First-principles data

Cu3 Ge1 O10 P2 (P21/m, #11), at 300 K by r²SCAN => κL 2.8 W m-1 K-1, κ_lat without phonon-isotope scattering 2.8 W m-1 K-1, lattice thermal conductivity at a grain size of 100 nm 2.3 W m-1 K-1, lattice heat diffusivity 1.1 mm²/s, mode-heat-capacity-weighted average anharmonic linewidth as a percentage of frequency 2.2
La4 Zn1 (I4/mmm, #139) by r²SCAN => zinc electric field gradient (Vzz) -1.39 ×10²¹ V/m², magnitude of CQ(Zn) 4.10 MHz, highest Zn NQR frequency 1.23 MHz